compound; case; functional; remark; Hirshfeld moment of Sc [μB]; net spin moment [μB]
single Sc adatom on suspended graphene containing a triple vacancy; transition-state structure for through-plane migration across the sheet; r2SCAN+rVV10; the spin state depends on the k-mesh; 0.07; 1